Calculated properties

formula & space group & system & theory & remark & E$_{b}$ to the dislocation (q = +1, E$_{b}$ > 0 attractive) [eV] \\
\hline
GaP & F-43m & interstitial Li at the P core of the perfect 60° dislocation, Burgers vector 1/2⟨110⟩, line along ⟨110⟩, glide plane (111), core structure: glide set, with a 5/7 ring and a single period, one defect per 15.4 Å of line & dielectric-dependent r2SCAN hybrid on r2SCAN geometries & the same calculation in r2SCAN missed its lab check in Si; includes the potential of a charged line, which depends on the cell & 0.80 \\